crystal	space group	method	average 700–1350 nm optical absorption per particle volume for a small spherical nanoparticle in water [μm² per μm³]	average 400–700 nm optical absorption per particle volume for a small spherical nanoparticle in water [μm² per μm³]
VNiSb	P63/mmc	DFT-r2SCAN	5.8	14.7